Computed values

r²SCAN predicts that Ti3Co2Cu (P4/mmm) has an elastic constant (C11) of 231 GPa, an elastic constant (C12) of 100 GPa, an elastic constant (C13) of 117 GPa, an elastic constant (C33) of 221 GPa, an elastic constant (C44) of 86.4 GPa and an elastic constant (C66) of 89.6 GPa.